We ran r2SCAN on r2SCAN+rVV10 geometries on a free-standing (011) film of 8 cation layers cut from polar orthorhombic (Pca21) ZrO2 (polar axis c, with 1 HCl taken up on each face per 38 Å² cell) (remark: not checked against measurements; includes the effect of the field from its faces' net charge; it may have no barrier to the lower form; only metastable) and found that its excess energy per surface area (mean of both faces, relative to the crystal and free HCl at 0 K) is 0.736 J/m² and its energy relative to the bulk monoclinic (P21/c) phase and free HCl at 0 K is 267.3 meV per cation. When an unsupported 4-cation-layer HfO2 (100) slab cleaved from the tetragonal P42/nmc phase (bare slab, Miller indices for a 3.6 × 3.6 × 5.2 Å cell) is calculated with r2SCAN on r2SCAN+rVV10 geometries (remark: not checked against measurements; the film left that phase as it relaxed, and what it became depends on the search), the excess energy per surface area (mean of both faces, relative to the crystal) is 1.269 J/m², the energy relative to the bulk monoclinic (P21/c) phase is 875.5 meV per cation and the magnitude of the difference between its faces' vacuum levels is 0.00 eV. When an unsupported 6-cation-layer Hf0.5Zr0.5O2 (001) slab cleaved from the tetragonal P42/nmc phase (indexed using lattice parameters 3.6, 3.6 and 5.2 Å, alternating planes of hafnium and zirconium, uptake of 1 HF per 26 Å² cell on each face) is calculated with one-shot HSE06 on r2SCAN+rVV10 orbitals and geometries (remark: not checked against measurements; the film left that phase as it relaxed, and what it became depends on the search), the excess energy per surface area (mean of both faces, relative to the crystal and free HF at 0 K) is -0.130 J/m², the energy relative to the bulk monoclinic (P21/c) phase and free HF at 0 K is 90.9 meV per cation and the energy change from the bare film (per HF taken up, negative if favorable) is -2.284 eV. When the 2-cation-layer free-standing (0001) slab of hexagonal wurtzite ZnO (P63mc) (bare, faces named by its polarization as cut) is calculated with r2SCAN+rVV10 (remark: not checked against measurements; the film left that phase as it relaxed, and what it became depends on the search), the excess energy per surface area (mean of both faces, relative to the crystal) is 0.953 J/m², the energy relative to the bulk wurtzite (P63mc) phase is 537.4 meV per cation and the vacuum level at the polarization's positive face minus that at its negative face is -0.02 eV. When a free-standing (0001) film of 4 cation layers cut from hexagonal (P-3m1) La2O3 (hkl for a 3.9 × 3.9 × 6.1 Å cell, 2×2 in-plane cell, +3 H2O per face per 53 Å²) is calculated with LDA on r2SCAN+rVV10 geometries (remark: not checked against measurements; the film left that phase as it relaxed, and what it became depends on the search; the phase may yet survive in DFT), the excess energy per surface area (mean of both faces, relative to the crystal and free H2O at 0 K) is -0.589 J/m² and the energy relative to the bulk hexagonal (P-3m1) phase and free H2O at 0 K is -245.6 meV per cation. When a free-standing (001) film of 2 cation layers cut from θ (C2/m) Al2O3 (indexed on a 11.8 × 2.9 × 5.6 Å cell, bare) is calculated with HSE06 on r2SCAN+rVV10 geometries (remark: not checked against measurements; the film left that phase as it relaxed, and what it became depends on the search), the excess energy per surface area (mean of both faces, relative to the crystal) is 1.019 J/m², the energy relative to the bulk α (corundum, R-3c) phase is 588.3 meV per cation and the magnitude of the difference between its faces' vacuum levels is 0.00 eV. When an unsupported 2-cation-layer slab model of the brookite TiO2 (010) surface (bare slab, Miller indices for a 9.2 × 5.4 × 5.1 Å cell) is calculated with r2SCAN+rVV10 (remark: not checked against measurements; the film left that phase as it relaxed, and what it became depends on the search), the excess energy per surface area (mean of both faces, relative to the crystal) is 1.110 J/m² and the magnitude of the difference between its faces' vacuum levels is 0.00 eV.